Calculated properties

HSE06 gives NaICl2 (space group R-3m, no. 166) a calculated minimum direct band gap of 2.34 eV, a calculated energy gap including spin-orbit interaction of 2.01 eV and a calculated smallest same-k valence-to-conduction gap with SOC of 2.08 eV.

HSE06 predicts that CsKZnSn (space group P2_1/m, no. 11) has a calculated minimum direct band gap of 0.51 eV, a calculated energy gap including spin-orbit interaction of 0.42 eV and a calculated smallest same-k valence-to-conduction gap with SOC of 0.52 eV.